First-principles data

crystal; space group; case; method; remark; work function [eV]
(010)-oriented TaW surface; Cmmm; 11.6 Å film; PBE; -; 4.8
(001)-oriented CdO surface; Fm3̄m; 14.1 Å film; PBEsol; doubtful; 4.9